First-principles data

CaPb3 (Pm-3m, No. 221) was studied in r2SCAN meta-GGA, where its 6s-projected electron count per Pb site in the occupied bands equals 1.8, its centre of gravity of the occupied Pb 6s states with respect to the Fermi energy equals -8.54 eV, its 6p-projected electron count per Pb site in the occupied bands equals 2.6 and its centre of gravity of the occupied Pb 6p states with respect to the Fermi energy equals -2.51 eV.
Within r2SCAN meta-GGA, Ag2BO2F (Cmcm) is found to have a valence-band separation E_v1 − E_v2 of 0.29 eV.
Ba5Ta4O15 (P-3m1) was studied in r2SCAN meta-GGA, where its m_h* (ab plane) equals 2.6 m₀ and its hole effective mass along [001] equals 8.8 m₀.
Within r2SCAN meta-GGA, CaYZn2 (P4/mmm, No. 123) is found to have a (ρλ)_max (worst transport axis) of 23.4 ×10⁻¹⁶ Ω m².
NbZnGaAl (I-4m2, No. 119) was studied in r2SCAN meta-GGA, where its 4p-projected electron count per Ga site in the occupied bands equals 2.2, its centre of gravity of the occupied Ga 4p states with respect to the Fermi energy equals -3.47 eV, its 3p-projected electron count per Al site in the occupied bands equals 2.5 and its centre of gravity of the occupied Al 3p states with respect to the Fermi energy equals -3.14 eV.
KVBr2F4 (C2/m, No. 12) was studied in r2SCAN+rVV10, where its electron DOS effective mass equals 15 m₀, its electron effective density of states (Nc) at 300 K equals 1.4e+21 cm⁻³, its CB1–CB2 separation equals 0.01 eV, its hole effective mass m_h* equals 4.0 m₀, its valence band DOS mass equals 8.5 m₀ and its hole effective density of states (Nv) at 300 K equals 6.3e+20 cm⁻³.
YMg9Pd3 (C2/m, No. 12) was studied in r2SCAN meta-GGA, where its unscreened free-carrier plasma energy ħω_p equals 4.07 eV, its smallest principal Drude plasma energy ħω_p equals 3.76 eV, its lowest bulk plasmon energy equals 11.06 eV, its plasmonic quality factor −ε_1/ε_2 at 633 nm equals 1.2, its opaque-surface solar absorptance α_sol equals 26 % and its fraction of daylight transmitted by a 10-nm-thick film equals 39 %.
Within r2SCAN+rVV10 shifted to the HSE06 gap, TlCaSeI (R3m, No. 160) is found to have a long-wavelength refractive index of 2.35, an electronic part of the relative permittivity (ε_el) of 5.53, a real part of the complex refractive index at 589 nm of 2.51, a birefringence Δn at long wavelengths of 0.072, a Δn at 589 nm of 0.089 and an Abbe number of 11.